| compound | space group | system | functional | computed band gap [eV] |
|---|---|---|---|---|
| trigonal ordered HgSe0.25Te0.75 | #156 | - | DFT (PBEsol) | 0.00 |
| CoPS4 | - | free-standing 2D crystal | r2SCAN+rVV10 | 1.14 |